{"compound": "Si dangling bond (backed by two O and one Si) with As in place of the Si near the interface of SiO2 on Si(110)", "system": "1.4 angstroms inside the SiO2 (amorphous) from interface 1", "method": "HISS", "remark": "one site in one model; shallow levels aren't counted", "equilibrium charge state for any Fermi level position in the Si gap [e]": 0.00}
{"compound": "O vacancy with added NH near the interface of Si4O5N2 on Si(001)", "system": "0.3 angstroms inside the Si4O5N2 (amorphous) from interface 1", "method": "TASK", "remark": "one site in one model; shallow levels aren't counted", "equilibrium charge state for any Fermi level position in the Si gap [e]": 0.00}